DFT results

S₆Ta₃Te₂W (Imm2)
functional: r²SCAN, from the optical spectrum
plasma energy of the free electrons: 2.19 eV

HgNd₄Te₃ (Cmmm)
functional: r²SCAN, from the optical spectrum
plasma energy of the free electrons: 2.38 eV

NiRu2Al3 (Cmmm)
functional: r²SCAN, from the optical spectrum
plasma energy of the free electrons: 5.01 eV

Y3Se2S (Immm)
functional: r²SCAN, from the optical spectrum
plasma energy of the free electrons: 5.34 eV

CaLiPd (Pnma)
functional: r²SCAN, from the optical spectrum
plasma energy of the free electrons: 3.64 eV

CsCl-type SbY
functional: r²SCAN, from the optical spectrum
plasma energy of the free electrons: 3.72 eV

Bi₄HfTi₄ (I4/m), wavelength: 555, thickness: 200
functional: PBEsol, from the optical spectrum
plasma energy of the free electrons: 2.32 eV

AlTb₄Zn₃ (Pmmm)
functional: r²SCAN, from the optical spectrum
plasma energy of the free electrons: 3.49 eV